According to PW6B95-D3(BJ)//ωB97X-D3(BJ), the gas-phase abstraction Rh(MeCp)(chd) + H → Rh(cyclo[C(CH2)CHCHCHCH])(chd) + H2 (chd: 1,3-cyclohexadiene) (remark: the same calculation in ωB97M-V missed its lab check on activation energies) has a 298 K activation enthalpy for the doublet channel measured from the separated-reactant asymptote of 14.5 kJ mol⁻¹.